Calculated properties

- In2GaSbAs2 (Imm2): PBE modulus of rigidity (Hill average) 26.56 GPa, modulus of elasticity (Hill average) 67.11 GPa